Crystal, Symmetry, Theory, Room-temperature resistivity [uOhm cm]
B2 LuAu, Pm-3m, r²SCAN, 18.0